Computed values

optB88-vdW//rev-vdW-DF2 predicts that CH3N on Al/Cu-terminated η2-CuAl(001) (axis setting b < c < a) (remark: the same calculation in rev-vdW-DF2 missed its lab check) has a formation energy (against CH4(g), NH3(g) and H2(g)) of 0.37 eV. r2SCAN predicts that a neutral Al monovacancy in Ni2Al3 in P-3m1 (chemical-potential range limited by precipitation of the pure elements or by vacancies forming spontaneously, without other compounds as competing phases) (remark: not checked against measurements) has a formation energy (Ni-rich) of 2.15 eV and a formation energy (Al-rich) of 3.22 eV.